Calculated properties

crystal & symmetry & case & method & result \\
\hline
L12 FePd$_{3}$ & - & - & PET-OMat-S (machine-learned potential) & frequency of the lowest Γ-point optical mode (negative values denote imaginary frequencies) 128.9 cm-1 \\
rhombohedral ordered Hg$_{0.5}$Zn$_{0.5}$S$_{0.5}$Se$_{0.5}$ & R3m, no. 160 & biaxially strained by -1% in the (0001) plane & optPBE-vdW & frequency of the lowest Γ-point optical mode (negative values denote imaginary frequencies) 16.59 cm-1 \\
orthorhombic ordered In$_{0.25}$Ga$_{0.75}$As & Amm2, no. 38 & - & PBEsol & frequency of the lowest Γ-point optical mode (negative values denote imaginary frequencies) 43.34 cm-1; directionally averaged lattice thermal conductivity κ$_{L}$ at 300 K 18.28 W/m·K; average lattice thermal conductivity of the isotopically pure crystal at 300 K 18.42 W/m·K \\
orthorhombic La$_{2}$Ir$_{2}$Ni & Immm, no. 71 & - & PET-OMat-S (machine-learned potential) & frequency of the lowest Γ-point optical mode (negative values denote imaginary frequencies) 60.51 cm-1 \\
monoclinic Li$_{3}$POSe$_{3}$ & Cm, no. 8 & - & MACE-MPA-0 (machine-learned potential) & frequency of the lowest Γ-point optical mode (negative values denote imaginary frequencies) 68.30 cm-1 \\
cubic Na$_{3}$TeF & Pm-3m, no. 221 & uniaxial [111] strain of +3.6%, laterally clamped & PBEsol & frequency of the lowest Γ-point optical mode (negative values denote imaginary frequencies) 88.52 cm-1; relative permittivity ε$_{r}$ (electronic contribution, averaged over directions) 4.176; n$_{avg}$ (long-wavelength limit, mean over directions) 2.044; extraordinary minus ordinary refractive index 0.025 \\
trigonal LaCu$_{2}$InO$_{4}$ & P-3m1, no. 164 & biaxially strained by +1.5% in the (0001) plane & SevenNet-0 (machine-learned potential) & frequency of the lowest Γ-point optical mode (negative values denote imaginary frequencies) 29.02 cm-1 \\
monoclinic ordered MnCd$_{0.5}$Hg$_{0.5}$S$_{1.5}$Se$_{0.5}$ & Pm, no. 6 & same cell size and shape as Zn$_{2}$CdHgS$_{3}$Se & r2SCAN & frequency of the lowest Γ-point optical mode (negative values denote imaginary frequencies) 14.24 cm-1 \\